When Au2Ca3 (space group P-3m1, #164) is calculated with PET-MAD-S 1.6 (machine-learned potential), the ΔHf is -0.68 eV/atom.
We ran PET-MAD-S 1.6+D3(BJ) (machine-learned potential) on Cd4MgSTe4 (space group R3m, #160) and found that its ΔHf is -0.68 eV/atom.
We ran HSE06 on Cu3Sn (space group I4/mmm, #139) and found that its ΔHf is -0.02 eV/atom. Measurements on Cu3Sn (phase not stated) find a formation enthalpy of -8 kcal/mol, or -0.087 eV/atom (298 K).
When Cl5FGaTl (space group P1, #1) is calculated with r2SCAN, the ΔHf is -1.21 eV/atom.
We ran PBEsol on AlC2MgTi4 (space group P-6m2, #187) and found that its ΔHf is -0.64 eV/atom.
We ran PBEsol on K2SSb2Se3 (space group P1, #1) and found that its ΔHf is -0.69 eV/atom.
When AgS2Y (space group C2, #5) is calculated with PET-OMat-S+D3(BJ) (machine-learned potential), the ΔHf is -1.45 eV/atom.
We ran LDA on CuHfTa (space group P4/mmm, #123) and found that its ΔHf is 0.05 eV/atom.